DFT results

When a missing In atom in zinc-blende indium monophosphide (charge 0, spin 1/2, about Cs symmetry, nucleus: P with 4 In at 2.54 to 2.62 Å, 6.15 Å from the atom with the most spin, mean of 2 alike) is calculated with DD-PBE0 on HSE06 geometries (remark: a lower, rearranged state exists; the state is in doubt; the isotropic part lacks core polarization), the isotropic ³¹P hyperfine coupling a is 146 MHz and the axial ³¹P hyperfine coupling b (A∥ = a + 2b) is 8.14 MHz.
When a native P interstitial in cubic gallium monophosphide (charge 0, spin 1/2, about Cs symmetry, nucleus: P with 4 Ga at 2.36 to 2.39 Å, 3.12 Å from the atom with the most spin, mean of 2 alike) is calculated with DD-PBE0 on HSE06 geometries (remark: the isotropic part lacks core polarization), the isotropic ³¹P hyperfine coupling a is 112 MHz and the axial ³¹P hyperfine coupling b (A∥ = a + 2b) is 7.08 MHz.
We ran DD-PBE0 on HSE06 geometries on the complex formed by a P atom occupying a Si lattice site and H at an interstitial site in 4H-carborundum (space group P6₃mc) (4H polytype, charge +1, spin 1/2, on the hexagonal site of Si, about C3v symmetry, nucleus: P with 1 H at 1.75 Å and 3 C at 1.77 Å, part of the defect and with the most spin) (remark: this charge is never the stable one; the isotropic part lacks core polarization) and found that its isotropic ³¹P hyperfine coupling a is 397 MHz and its axial ³¹P hyperfine coupling b (A∥ = a + 2b) is 189 MHz.
When the complex formed by a P atom occupying a Si lattice site and a missing Si atom in zinc-blende SiGe (space group F-43m) (an ordered alloy, charge 0, spin 1/2, about C1 symmetry, nucleus: P with 4 Ge at 2.38 to 2.44 Å, part of the defect, 4.58 Å from the atom with the most spin) is calculated with DD-PBE0 on HSE06 geometries (remark: the ground state is unsure; the isotropic part lacks core polarization), the isotropic ³¹P hyperfine coupling a is 7.90 MHz and the axial ³¹P hyperfine coupling b (A∥ = a + 2b) is 1.08 MHz.
When a P atom occupying an O lattice site in indium gallium zinc oxide (space group P2/m) (Ga and Zn ordered in rows, charge 0, spin 1/2, on the O site with 2 Ga and 2 Zn at a mean 2.03 Å, about Cs symmetry, nucleus: P with 2 Ga at 2.21 Å and 2 Zn at 2.22 to 2.42 Å, part of the defect and with the most spin) is calculated with HSE06 hybrid DFT (remark: this charge is never the stable one; the isotropic part lacks core polarization), the isotropic ³¹P hyperfine coupling a is 204 MHz and the axial ³¹P hyperfine coupling b (A∥ = a + 2b) is 235 MHz.
We ran PBEsol on HSE06 geometries on F on O's site next to P on Si's site in α-quartz SiO2 (space group P3221) (charge -1, spin 1/2, about C1 symmetry, nucleus: P with 3 O at 1.62 to 1.74 Å and 1 Si at 2.47 Å, part of the defect and with the most spin) (remark: this charge is never the stable one; the isotropic part lacks core polarization; in a test radical the isotropic part was over 25% off the all-electron value) and found that its isotropic ³¹P hyperfine coupling a is 793 MHz and its axial ³¹P hyperfine coupling b (A∥ = a + 2b) is 111 MHz.
We ran PBEsol on HSE06 geometries on P on N's site next to interstitial F in wurtzite GaN (space group P63mc) (charge 0, spin 1/2, about Cs symmetry, nucleus: P with 1 F at 2.07 Å and 4 Ga at 2.25 to 2.35 Å, part of the defect and with the most spin) (remark: this charge is never the stable one; the isotropic part lacks core polarization; in a test radical the isotropic part was over 25% off the all-electron value) and found that its isotropic ³¹P hyperfine coupling a is 218 MHz and its axial ³¹P hyperfine coupling b (A∥ = a + 2b) is 147 MHz.
When the complex formed by a P atom occupying a Si lattice site and a P atom occupying a Si lattice site in beta-trisilicon tetranitride (charge +1, spin 1/2, about C1 symmetry, nucleus: P with 4 N at 1.58 to 1.67 Å, part of the defect, 3.11 Å from the atom with the most spin) is calculated with PBEsol on HSE06 geometries (remark: this charge is never the stable one; the isotropic part lacks core polarization; in a test radical the isotropic part was over 25% off the all-electron value), the isotropic ³¹P hyperfine coupling a is 129 MHz and the axial ³¹P hyperfine coupling b (A∥ = a + 2b) is 16.5 MHz.